DFT results

N2O on Co(0001); detailed balance with unit sticking on r2SCAN+rVV10//rev-vdW-DF2 (remark: the same calculation in rev-vdW-DF2 missed its lab check on binding energies; some starts fell apart, so it may be short-lived); log10 k_des (s⁻¹) at 200 °C: 6.4; log10 k_des (s⁻¹) at 300 °C: 8.2; log10 k_des (s⁻¹) at 400 °C: 9.3
the reaction CCHCHCHCHC* + O* → CCHCHCCHC* + OH* on Rh(111); RPBE//rev-vdW-DF2; activation energy Ea (reference: reactants adsorbed separately): 1.31 eV
amorphous In-Ga-Zn-O (In:Ga:Zn = 3:1:1), In atom (neighbours O at 2.14, 2.16, 2.18 and 2.22 Å; nearest metal Zn at 2.96 Å; 2.17 Å from the defect) at an O vacancy (charge +1; the missing O was bonded to 4 In; nearest metals In at 2.1 Å, In at 2.2 Å, In at 2.5 Å, In at 2.6 Å and In at 3.6 Å); LAK on r2SCAN geometries (remark: a learned potential made the glass; the structure isn't a minimum in HSE06; this form is never the stable one in HSE06); s-orbital spin population in the atom's PAW sphere: 0.052 electrons; p contribution to the atom's net spin in its projector augmented-wave (PAW) sphere: 0.039 electrons; d component of the site-projected spin magnetisation (PAW sphere): 0.007 electrons
a single Rh adatom on Ta(100); DFT (PBEsol) (remark: the same calculation in r2SCAN+rVV10 missed its lab check on metal adatoms); adsorption energy referenced to the isolated gas-phase atom (negative if bound): -8.110 eV
WF6 adsorbed on 4H-SiC(0001), with one H on each top Si atom, coverage 1.02 per nm², intact; RPBE-D3//r2SCAN+rVV10 (remark: not checked against measurements); adsorbate binding energy Eb (more negative = stronger binding): -0.25 eV
gas-phase dissociation ScCl2(OiPr)⁺ → ScCl(OiPr) + Cl⁺; ωB97M-V//ωB97X-D3(BJ) (remark: not checked against measurements); fragmentation energy at 0 K: 8.53 eV
methylated amorphous SiO2 (a model of SiOCH), with 2.8 Si-CH3 and 1.4 OH per nm², reaction tBuCOOH → O2CtBu* + H* (by O-H scission, opening one of the surface's Si-O bonds; tBuCOOH = pivalic acid), 1.45 nm² cell, gas at 10 Pa; transition-state theory on r2SCAN+rVV10 (remark: this method missed its lab check on sticking probabilities; one patch of a glass that a learned potential made; the slab may have a lower form; with estimated vibrations); base-10 logarithm of the Arrhenius A factor for reaction from the adsorbed precursor state in s⁻¹ at 250 °C: 12.1; common logarithm of the forward reaction rate coefficient (per second, from the adsorbed state) at 250 °C: 1.0
SrZrO3 perovskite, (111) film at 0% biaxial strain, space group Pnma, pseudocubic axes a ≤ b ≤ c; PBEsol on r2SCAN+rVV10 geometries (remark: not checked against measurements); mean Sr Born charge Z* parallel to a: 2.45 e; average Born dynamical charge of Sr along b: 2.51 e; mean cc component of the Born effective charge tensor of Sr: 2.51 e; mean Zr Born charge Z* parallel to a: 5.95 e; average Born dynamical charge of Zr along b: 5.93 e; mean cc component of the Born effective charge tensor of Zr: 5.93 e
(-111)-oriented monoclinic HfO2 after surface hydroxylation (2.3 × 10¹⁴ terminal and 2.3 × 10¹⁴ bridging OH groups/cm²), O atom (bonded to H and C; donating an H bond to O) of intact adsorbed EtCOOH, adsorption density 0.76 nm⁻²; r2SCAN on r2SCAN+rVV10 geometries (remark: at best metastable, as a reacted form is lower); ground-state QTAIM charge of O: -1.23 e; QTAIM charge of O in the presence of the core hole, including the hole's charge: -0.71 e; core-hole-induced increase in the adsorbate's Bader electron count (overestimates CT): 0.18
amorphous In-Ga-Zn oxide (In:Ga:Zn = 4:2:3), O atom (neighbours Ga at 1.85 Å (which has 4 O), Zn at 2.09 Å (5 O), In at 2.11 Å (6 O), Ga at 2.32 Å (5 O)), defect-free, quenched sample 1, 1 eV broadening, energy scale calibrated to ZnO's measured peak; r2SCAN with a full core hole (remark: not checked against measurements; a learned potential made the glass); maximum cross-section σ_max of the 1st of 2 O K-edge absorption peaks: 1.07 Mb; X-ray absorption cross-section σ at the 2nd of 2 O K-edge peaks: 0.72 Mb
coincidence interface of RuAl(110) with N-terminated TiN(111), surface cell ratio 13:21, misorientation 11.3°, ε1 = 1.7% and ε2 = -1.2% in TiN; DFT (PBEsol) (remark: not checked against measurements; an idealized interface; its electronic or magnetic state is unsure); work of separation on the RuAl side of the interface, with the RuAl interfacial layer left behind: 4.76 J m⁻²
the gas-phase reaction SiH2 → SiH + H; a collision-limit estimate on ωB97M(2)//PBE0-D3(BJ) (remark: not checked against measurements); log10 k∞ (s⁻¹), upper bound, 200 °C: -19.3; log10 k∞ (s⁻¹), upper bound, 300 °C: -13.1; log10 k∞ (s⁻¹), upper bound, 400 °C: -8.8
β-Si3N4(0001) with 6.0 NH2/nm² and 6.0 NH/nm², band of the C-O stretch of CO bonded to Mo (the higher in wavenumber of 2 such; one mode per cell) at the reacting site after the step Mo(CO)6 → Mo(CO)5* + CO, cell area 1.5 nm²; r2SCAN+rVV10 (remark: not checked against measurements; the product may have lower forms); IR intensity per cell with the field normal to the surface: 100 km/mol
the gas-phase dissociative ionization e⁻ + CF3NO → CF2NO + F⁺ + 2 e⁻, parent molecule: trifluoronitrosomethane; r2SCAN-D4//ωB97X-D3(BJ); Eth (thermochemical, 0 K): 21.49 eV
SiO2 on Si(111), Si dangling bond (backed by three Si, a centre of the Pb family) near the interface, 1.1 Å into the Si from interface 1, Fermi level at the VBM of Si, against H2 molecules; HISS (remark: one site in one model; not checked against measurements); ΔEf (q = +1) from the H-terminated site: 0.93 eV; ΔEf (q = 0) from the H-terminated site: 1.17 eV; ΔEf (q = -1) from the H-terminated site: 2.58 eV
gas-phase reaction RhCp(CO)(NMe3) → RhCp(NMe3) + CO; r2SCAN-D4//PBE0-D3(BJ) (remark: not checked against measurements); bond dissociation enthalpy, ΔH_298: 249.3 kJ/mol
HF-covered rutile TiO2(110) (5.2 HF/nm², initially bare), removal of one surface atom as H2O(g), 1.15 nm² surface cell; RPBE//r2SCAN+rVV10 (remark: not checked against measurements; a rebuilt layer, which a real surface needn't reach; an upper bound; sensitive to the slab's thickness); removal energy at the easiest site found, with any ligands taken from the surface: 0.39 eV
amorphous-phase In2O3, In atom (with a share of the trapped electrons; neighbours O at 2.13, 2.16 and 2.19 Å; nearest metal In at 3.18 Å; 2.95 Å from the defect) at interstitial H (charge -1; as a hydroxyl; nearest metals In at 2.9 Å, In at 2.9 Å, In at 2.9 Å, In at 3.0 Å and In at 3.0 Å); HSE06 ΔSCF on r2SCAN geometries (remark: not checked against measurements; a learned potential made the glass; it may ionize in a larger cell; metals trap two of the electrons, and in HSE06 such forms are almost never as stable as charge +1; includes a lasting rearrangement of the glass; without the cell's charged background, about 0.2 eV higher per unit of positive charge); core-electron binding energy shift ΔCEBE of In 3d from the In mean in the defect-free film: -0.65 eV
rock-salt magnesium oxide, Nb_Mg center; DFT (r2SCAN) (remark: the spin is unsure); Nb local moment for q = 0 (PAW sphere): 2.11 Bohr magnetons
AbbA BaC structure of the antiparallel (AP) bilayer with PtS2 above GaS, atomic planes listed from the bottom, A/B/C for anions, layers strained to share one in-plane unit cell; rev-vdW-DF2 (remark: not checked against measurements); VBM energy with the top-side vacuum level set to zero: -6.244 eV; conduction band edge with respect to the vacuum level above the slab: -4.817 eV
gas-phase ion-pair formation e⁻ + SiMe2F(NHSiMe3) → SiMeF(NHSiMe3)⁺ + CH3⁻ + e⁻; B2GP-PLYP-D3(BJ)//ωB97X-D3(BJ) (remark: not checked against measurements); Eth (thermochemical, 0 K): 9.97 eV
hexagonal lanthanum oxide, Ti_La center, ground-state structure at each charge state q; DFT (r2SCAN) (remark: the supercell may bias an open shell's anisotropy; not checked against measurements); slope of the defect formation energy versus biaxial strain in the (001) plane (tensile positive) for charge state 0: 141 meV/%; lowest slope of formation energy vs. tensile strain among defect orientations, uniaxial stress along [100], charge 0: 21 meV/%; dE_f/dε for uniaxial stress ∥ [100] (ε > 0 in tension, q = 0, max. over orientations): 30 meV/%
bare ruthenium(0001), reaction HfCp(NMe2)3 → Hf(C5H5)(NMe2)2* + NMe2* (HfCp(NMe2)3 = (cyclopentadienyl)tris(dimethylamido)hafnium) at a full inhibitor layer of trimethylamine (bound by NMe3 → C3H8N* + ½ H2; 3.2 per nm²), less one molecule per cell,, 1.57 nm² supercell; r2SCAN+rVV10 (remark: not checked against measurements; an unconfirmed saddle; the inhibitors move aside, over an unknown barrier); TS energy relative to separated reactants: 0.70 eV; surface reaction barrier starting from the adsorbed state: 1.78 eV; ΔETS = ETS(with inhibitor) − ETS(without inhibitor), best site on each surface: 3.19 eV
amorphous In-Ga-Zn oxide (In:Ga:Zn = 4:1:1), O atom (of those within 4 Å) whose 1s level changes most at an O vacancy holding one H (charge +1); HSE06 on r2SCAN geometries (remark: such values missed their lab check; a learned potential made the glass; some sites include a lasting rearrangement of the glass); mean absolute ¹⁷O NQCC (C_Q) of 12 oxygen sites: 3.52 MHz; minimum magnitude of the ¹⁷O quadrupolar coupling constant C_Q over 12 sites: 1.83 MHz; ¹⁷O NMR quadrupolar coupling magnitude abs(C_Q), highest of 12 sites: 5.65 MHz; site-to-site variation in the absolute ¹⁷O quadrupole coupling constant C_Q (1σ, 12 sites): 1.24 MHz